| crystal | symmetry | functional | V/N [Å3/atom] |
|---|---|---|---|
| spinel Sn3N4 | Fd-3m | GGA-PBE | 14.0 |